crystal	case	theory	remark	energy of the vertical 0 → -1 charge transition level measured from the valence band edge of amorphous InGaZn₄O₇ [eV]	E(q = -1, geometry of q = 0) − E(q = -1, relaxed geometry) [eV]	configuration-coordinate difference ΔQ between the 0 and -1 charge states [amu^½ Å]
Zn substituting for Al near the a-Al₂O₃/a-InGaZn₄O₇ interface	a-Al₂O₃ side, 5.1 Å from interface 2, site with 5 O nearest neighbors	HSE	one site in one model; a metastable level; this method missed its lab check; includes rebonding	2.78	1.73	5.5